Computed values

We ran GGA-PBEsol on CdMn<sub>2</sub>ZrO<sub>6</sub> (cadmium manganese zirconium oxide) in #146 and found that its lowest optical-branch frequency at the BZ center (negative for an imaginary mode) is 111.4 1/cm.

We ran r2SCAN meta-GGA on Ra<sub>2</sub>ZrSnO<sub>6</sub> (radium zirconium tin oxide) in #225 (+2% biaxial strain in the (001) plane) and found that its calculated E<sub>g</sub> (direct) is 4.143 eV.

When intermetallic AgCu in #221 is calculated with PET-OMat-S (machine-learned potential), the formation energy is 0.11 eV per atom.

We ran DFT-LDA on AuGeSiP3 in Cm (on the lattice of AgGeSiP3) and found that its mean density of states in a window of roughly ±0.2 eV centred on E<sub>F</sub> is 0.145 states/eV per atom.

We ran r2SCAN meta-GGA on intermetallic Sc<sub>2</sub>Co in #140 (remark: without LO-TO splitting) and found that its highest phonon wavenumber at q = 0 (without LO–TO splitting) is 254 1/cm.

We ran LAK on RhNiP (rhodium nickel phosphide) in #216 and found that its mean density of states in a window of roughly ±0.2 eV centred on E<sub>F</sub> is 0.547 states/eV per atom and its avg. Fermi velocity v<sub>F</sub> is 4.386 10⁵ m/s.

When Ta2Ti3Ir in R-3m is calculated with HISS, the calculated energy gap is 0.00 eV.

When WC-type TaN (+0.75% biaxial strain in the (10-10) plane) is calculated with r2SCAN meta-GGA, the lowest optical-branch frequency at the BZ center (negative for an imaginary mode) is 512.0 1/cm.

As measured, BaO (cubic, Fm-3m) has a formation enthalpy of -548.1 kJ/mol, or -2.84 eV/atom (298 K). When BaO (barium oxide) in #216 is calculated with HSE06 hybrid DFT (remark: doubtful: it includes the strain energy of another functional's geometry), the formation energy is -2.50 eV per atom.

We ran BLYP on BaMg<sub>3</sub>Se<sub>4</sub> (barium magnesium selenide) in #221 and found that its harmonic mean of the directional hole effective masses is 0.339 m_e.

When ZnIn3SbTe4 in P1 is calculated with PET-OMat-S+D3(BJ) (machine-learned potential), the formation energy is -0.25 eV per atom.

We ran r2SCAN meta-GGA on NiSnGe (nickel tin germanide) in #216 and found that its formation energy is -0.09 eV per atom.

We ran HSE06+D3(BJ) on HfTiTe4 in P2/m (at 4.5 GPa) and found that its V/N is 24.1 A^3/atom.

When AgTlS<sub>2</sub> (silver thallium sulfide) in #115 is calculated with r2SCAN+SOC, the V/N is 25.5 A^3/atom.

We ran r2SCAN+SOC on InAl2NSb2 in Cm and found that its V/N is 23.3 A^3/atom.

We ran GGA-PBEsol on BaLuPd<sub>2</sub>P<sub>2</sub> (barium lutetium palladium phosphide) in #164 (remark: without LO-TO splitting) and found that its highest phonon wavenumber at q = 0 (without LO–TO splitting) is 313 1/cm.

When BeZnTeS in #8 is calculated with HSE06 hybrid DFT (remark: doubtful: it includes the strain energy of another functional's geometry), the mixing enthalpy with respect to Cm BeZnS<sub>2</sub> and Cm BeZnTe<sub>2</sub> is 65.54 meV atom⁻¹.

We ran GGA-PBEsol on MoRh2 in Cmcm (on the lattice of MoPd2) and found that its mean density of states in a window of roughly ±0.2 eV centred on E<sub>F</sub> is 0.988 states/eV per atom, its directionally averaged bare plasma frequency is 4.680 eV and its orientation-averaged ρλ product is 8.846 10⁻¹⁶ Ω m².

We ran GGA-PBEsol on LaYPt2 in Amm2 (-0.8% biaxial strain in the (001) plane) (remark: without LO-TO splitting) and found that its highest phonon wavenumber at q = 0 (without LO–TO splitting) is 153 1/cm.

We ran GGA-PBEsol on Ti<sub>2</sub>GaB<sub>3</sub> (titanium gallium boride) in #44 and found that its incompressibility is 202 GPa.

When BaTiP<sub>2</sub>O<sub>8</sub> in #164 is calculated with MACE-MPA-0 (machine-learned potential), the lowest optical-branch frequency at the BZ center (negative for an imaginary mode) is -79.08 1/cm.

We ran r2SCAN+D3(BJ)-ATM on CsTaOBr2Cl2 in C2 and found that its electron effective mass m* is 1.70 m_e.

We ran GGA-PBEsol on AuScS<sub>2</sub> (gold scandium sulfide) in #166 and found that its elastic modulus C<sub>13</sub> is 65.19 GPa, its elastic modulus C<sub>33</sub> is 267.4 GPa, its elastic modulus C<sub>44</sub> is 6.00 GPa and its Poisson's ratio (Hill) is 0.387.

When In<sub>3</sub>Ga<sub>2</sub>P<sub>4</sub>As in #44 (-1.5% biaxial strain in the (001) plane, other dimensions held) is calculated with GGA-PBEsol, the calculated E<sub>g</sub> (direct) is 0.660 eV.